Calculated properties

Task: estimate the r2SCAN+rVV10 result for a Hf substitutional on Sc in MgScCrS4 [Imma, #74] (on 1 of 4 sublattice sites) (remark: doubtful: the moment doesn't fit the electron count, so bands are partly filled on this k-mesh).
Answer: net spin moment of the cell 12.79 μB and largest spin moment on one atom 3.056 μB

Task: estimate the AM05 result for corundum-type divanadium trioxide (remark: doubtful: it includes the strain energy of another functional's geometry).
Answer: formation energy -2.3 eV per atom
Experimentally, it has a formation enthalpy of -296 kcal/mol (298 K).

Task: estimate the r2SCAN result for a neutral Si vacancy in ZrCuSiP [P4/nmm] (32-atom cell).
Answer: mean outward shift of the defect site's first shell of neighbours 0.015 Å and largest shift of a host atom 0.055 Å

Task: estimate the MACE-MPA-0 (machine-learned potential) result for Cs4RuO4 [C2/m, #12].
Answer: shear modulus (Hill average) 9.48 GPa, Young's modulus (Hill average) 25.09 GPa, Poisson's ratio (Hill average) 0.323, longitudinal speed of sound in a polycrystal 2.692 km/s, transverse speed of sound in a polycrystal 1.376 km/s and elastic Debye temperature 155.6 K

Q: What does PBEsol give for a neutral Ag-on-Sn antisite defect in Ag2SnSiTe4 [Fmm2, #42] (32-atom supercell)?
A: The density of states within about 0.4 eV of the Fermi level is 0.286 states/eV per atom.

Q: What does BEEF-vdW give for a (10-10)-oriented Mg2Sc3Pd4 surface [P-3m1, #164] (thickness t = 7.9 Å)?
A: The density of states within about 0.2 eV of the Fermi level is 0.855 states/eV per atom.

Q: What does PBEsol give for a (001)-cut slab of Au5Ag6Ga (~12 Å slab cut parallel to {110} of the tetragonal parent structure, with Cd occupying the outermost Ag sites)?
A: The mean distance to the nearest neighbour is 2.816 Å, the height between the outermost atoms is 10.46 Å and the distance from a replaced site to the nearest atom of the rest of the film is 2.886 Å.

Q: What does HSE06 give for a neutral Mg-on-Zn antisite defect (site 2 of 2) in MgHg2Zn2S5 [R3m, #160] (30-atom supercell)?
A: The theoretical widest gap near the Fermi level is 1.770 eV and the theoretical gap between filled and empty levels is 1.770 eV.

Task: estimate the PBEsol+DMFT result for CV2 [P-3m1].
Answer: largest lasting moment of a d shell in the paramagnet 0.106 μB and largest instantaneous moment of a d shell 1.779 μB

Task: estimate the r2SCAN result for MgLaCoAl2 [P4/mmm, #123].
Answer: lattice constant a 4.574 Å and lattice constant c 4.759 Å

Task: estimate the sX-LDA result for BaWO4 [C2/c].
Answer: theoretical widest gap near the Fermi level 6.089 eV and theoretical gap between filled and empty levels 6.089 eV

Q: What does mBEEF give for TiRu4Si2Ge [Pmmm, #47]?
A: The energy of mixing from TiRu4Si3 and TiRu4Ge3 in the Pmmm structure is 15.34 meV/atom.

Task: estimate the N12 result for a 2D form of Bi2Sb4Se4Te5 [Cm, #8] (2 ML) (remark: doubtful).
Answer: ionization potential 4.5 eV

Task: estimate the r2SCAN result for the (10-10) surface of Ca2Au6Sb [P-3m1] (22.0 Å film).
Answer: surface energy 0.9 J/m²

Q: What does PET-MAD-S 1.6 (machine-learned potential) give for a neutral C vacancy (site 2 of 4) in TaNb6MoC4 [P3m1] (48-atom cell, from the pure elements)?
A: The formation energy is 2.8 eV.

Task: estimate the PET-OMat-S (machine-learned potential) result for VMn2As [Fm-3m, #225].
Answer: formation energy -0.2 eV per atom